ordered SnS0.25Se0.75 (space group Pm) / rev-vdW-DF2 / mean distance from the Sn site to its 3 nearest neighbours: 2.777 Å
Sn4SSeTe2 (space group Pm) / rev-vdW-DF2 / mean distance from the Sn site to its 3 nearest neighbours: 2.878 Å